DFT results

Crystal  Symmetry  Functional  Result
Fe3GaN  Cmcm  r2SCAN  magnetic moment on the gallium atom -0.04 μB; magnetic moment on the nitrogen atom 0.06 μB
Sr6Ca2CoFe7O24  Cmm2  r²SCAN+U  magnetic moment on the cobalt atom 2.56 μB